First-principles data

We ran rVV10 on a 2D form of AuSb2S2 (P21/m) (2 ML) and found that its cleavage energy is 0.90 J/m2.